Simulation summary

AsP₅ (space group No. 8), at 600 K
functional: r2SCAN+rVV10
lattice component of thermal conductivity (κ_l): 9.1 W m-1 K-1
κ_L (isotopically pure): 9.1 W m-1 K-1
κ_ph with boundary scattering for 100 nm grains: 6.4 W m-1 K-1
phononic thermal diffusivity: 4.7 mm²/s
isochoric heat capacity Cv: 1.92 MJ/(m³ K)
C_v-weighted anharmonic phonon linewidth as % of frequency: 1.3

BeCN₂ (space group No. 119), at 600 K
functional: r²SCAN
phononic part of the thermal conductivity for heat flow along the crystallographic a axis: 23 W m-1 K-1
lattice thermal conductivity along [010]: 23 W m-1 K-1
κ_ph ∥ c: 20 W m-1 K-1